Simulation summary

V<sub>2</sub>WP<sub>3</sub> (Pmc2<sub>1</sub>, no. 26); r²SCAN; shear modulus 117 GPa; elastic modulus 286 GPa; Poisson ratio 0.22; volumetric mass density 7.64 g/cm3; B 172 GPa; elastic anisotropy (universal index) 0.29
Zr<sub>9</sub>Mo<sub>4</sub>Si (P6<sub>3</sub>/mmc, no. 194); r²SCAN; V/N 20.6 Å³ per atom
Ti<sub>4</sub>Ru<sub>3</sub>Cu (Pmmm, no. 47); r²SCAN; unscreened free-carrier plasma energy ħω_p 3.98 eV; unscreened plasma energy (minimum over polarisation directions) 3.33 eV; energy of the lowest-lying plasmon 12.65 eV; fraction of incident sunlight absorbed by an opaque specimen 44 %; fraction of daylight transmitted by a 10-nm-thick film 16 %; hyperbolic spectral bandwidth Δ(ħω) 0.00 eV
Ba<sub>8</sub>As<sub>5</sub>F (I-4, no. 82); r²SCAN+rVV10; V<sub>zz</sub> at the F nucleus -0.25 ×10²¹ V/m²; (V<sub>xx</sub> − V<sub>yy</sub>)/V<sub>zz</sub> at the F site 0.00
L10 MnIr (P4/mmm, no. 123); r²SCAN; C<sub>11</sub> 447 GPa; C<sub>12</sub> 63.5 GPa; C<sub>13</sub> 169 GPa; C<sub>33</sub> 333 GPa; C<sub>44</sub> 197 GPa; C<sub>66</sub> 127 GPa
Na<sub>3</sub>PdRh<sub>3</sub>O<sub>8</sub> (R-3m, no. 166); r²SCAN shifted to the HSE06 gap; n(0) 2.47; high-frequency dielectric constant ε<sub>∞</sub> 6.10; index of refraction n for 589 nm light 2.89; optical birefringence (λ → ∞) 0.511; birefringence Δn at 589 nm 0.723; direct absorption onset at α = 1 μm⁻¹ 2.14 eV
Fr<sub>3</sub>OsF<sub>7</sub> (P4/mbm, no. 127); r²SCAN; mean Fr Bader volume 39.2 Å3; mean Os Bader volume 11.7 Å3; mean F Bader volume 15.9 Å3
HfBi4 (P4/mcc); r²SCAN+rVV10; 5d-projected local density of states at the Fermi level per eV per hafnium atom 1.00; 6s-projected local density of states at the Fermi level per eV per bismuth atom 0.039; 6p-projected local density of states at the Fermi level per eV per bismuth atom 0.56
NaPd(SO<sub>4</sub>)<sub>2</sub> (C2/m, no. 12); r²SCAN; density-of-states mass of conduction electrons 4.8 m_e; conduction band effective density of states N<sub>c</sub> at 300 K 2.7e+20 per cm³; energy separation to the next conduction band of the same spin 0.47 eV; effective mass of a hole (m*<sub>h</sub>) 6.6 m_e; m<sub>dh</sub>* 7.9 m_e; N<sub>v</sub> at 300 K 5.5e+20 per cm³
Cr<sub>2</sub>Pt<sub>6</sub>B (Fm-3m, no. 225); r²SCAN; log-log slope of magnetic moment versus volume 0.30; B 222 GPa
Sc4Pd3In (R-3m); r²SCAN; enthalpy of formation -0.80 eV per atom
Na3LiTi2Si4O14·2H2O (C2/c); r²SCAN; splitting of the top two valence bands 0.00 eV